Compound & Symmetry & System & Functional & Defect formation enthalpy ΔH$_f$ [eV] \\
\hline
monoclinic Y$_6$As$_3$TeS$_2$ & #12 & neutral vacant yttrium site (Va$_{Y}$) (next to 3 As, 1 S and 2 Te), 36 atoms per supercell, pure elements as reference & MACE-MPA-0 (machine-learned potential) & 2.12 \\